- ordered Sn₀.₁Si₀.₉ (I4̄), neutral Sn-site vacancy, 40 atoms/cell: r²SCAN+rVV10 net spin magnetic moment per cell 2 μ_B, largest on-site spin moment 0.148 μ_B
- Sr₂Cu₃O₅ (strontium copper oxide) (Cmmm), Ag at the Sr position, 1 of 8 replaced: HSE06 (remark: doubtful: the cells may differ in a second way, such as a distortion that only some of them made, so their differences needn't come from the stated change) electronic density of states near the Fermi level (within about 0.4 eV) 0.208 states/eV per atom
- Ca1 N1 Ni1 P1, (100)-oriented film, slab thickness of about 7 Å, indexed in the ordered cell, Ca atoms nearest the surface replaced with Pb: r²SCAN electronic density of states near the Fermi level (within about 0.2 eV) 0.413 states/eV per atom
- Ba-La-Ag compound Ba₃LaAg₄ (P4/mmm), (110) surface, 8.3 Å thick film: r²SCAN electronic density of states near the Fermi level (within about 0.2 eV) 0.972 states/eV per atom